First-principles data

ωB97M-V//r2SCAN+rVV10 gives RuCpEt(CO)2 adsorbed on hydroxylated α-Al2O3(0001), with 15.3 bridging OH per nm² (coverage 0.73 per nm², intact) (remark: not checked against measurements) a ΔE_ads (negative means binding) of -0.90 eV.